At the r2SCAN+rVV10 level, C4H13Na5O16P2 in C2/c shows a ⟨q_Bader⟩(Na) of 0.90 e, a ⟨q_Bader⟩(H) of 0.46 e, a ⟨q_Bader⟩(C) of 1.10 e, a ⟨q_Bader⟩(P) of 3.86 e and a ⟨q_Bader⟩(O) of -1.41 e.